Crystal, Symmetry, Theory, Remark, ΔE_mix vs. Imm2 Al4BSb5 and Imm2 Al4BAs5 [meV/atom]
Al4BSbAs4, Imm2, LDA, doubtful: it includes the strain energy of another functional's geometry, -26.90